First-principles data

La2Ir4GeSi3 (space group P-4m2) by PET-OMat-S (machine-learned potential) -> softest optical mode frequency at q = 0 (negative if unstable) 69.02 cm^-1
TiIrNi2Ge2 (space group P4mm, No. 99) by HSE -> softest optical mode frequency at q = 0 (negative if unstable) 34.12 cm^-1
C4Br2F6Te (space group C2/c, No. 15) by r2SCAN+D4 -> softest optical mode frequency at q = 0 (negative if unstable) 21.17 cm^-1, direction-averaged optical dielectric constant 2.955, zero-frequency electronic refractive index (directional average) 1.719
ScRh2Ga4 (space group R-3m, No. 166) by GGA-PBEsol -> softest optical mode frequency at q = 0 (negative if unstable) 84.22 cm^-1
MgRuCo2C (space group P4/mmm, No. 123) by SevenNet-0 (machine-learned potential) -> softest optical mode frequency at q = 0 (negative if unstable) 78.34 cm^-1
Rh4Ir2In2BC (space group I4/mmm, No. 139) by PET-OMat-S (machine-learned potential) -> softest optical mode frequency at q = 0 (negative if unstable) 25.65 cm^-1
Sc4Au3Cu (space group P4/mmm, No. 123) by MACE-MPA-0 (machine-learned potential) -> softest optical mode frequency at q = 0 (negative if unstable) 43.93 cm^-1
Ba4Ga3Si (space group Pmm2, No. 25) by MACE-MPA-0 (machine-learned potential) -> softest optical mode frequency at q = 0 (negative if unstable) 19.51 cm^-1
Na3ClBr2 (space group P-3m1, No. 164) by GGA-PBEsol -> softest optical mode frequency at q = 0 (negative if unstable) 61.49 cm^-1, direction-averaged optical dielectric constant 2.823, zero-frequency electronic refractive index (directional average) 1.680, optical anisotropy Δn (n_e − n_o) -0.005
Mg3HgSe4 (space group Pmm2) by SevenNet-l3i5 (machine-learned potential) -> softest optical mode frequency at q = 0 (negative if unstable) 35.37 cm^-1
LaYMgAl (space group P4mm) by PET-OMat-S (machine-learned potential) -> softest optical mode frequency at q = 0 (negative if unstable) 87.78 cm^-1
Sr4Mg5La (space group P4/mmm, No. 123) by MACE-MPA-0 (machine-learned potential) -> softest optical mode frequency at q = 0 (negative if unstable) 38.20 cm^-1
ZrTiCu (space group Cmmm, No. 65) by GGA-PBEsol -> softest optical mode frequency at q = 0 (negative if unstable) 67.44 cm^-1
RbMg4Bi3 (space group P4/mmm) by PET-OMAD-S+D3(BJ) (machine-learned potential) -> softest optical mode frequency at q = 0 (negative if unstable) 46.12 cm^-1
Ca3In (space group Cmcm, No. 63) by MACE-MPA-0 (machine-learned potential) -> softest optical mode frequency at q = 0 (negative if unstable) 50.09 cm^-1
Ca5Au4Al (space group P4/mmm, No. 123) by SevenNet-0 (machine-learned potential) -> softest optical mode frequency at q = 0 (negative if unstable) 26.90 cm^-1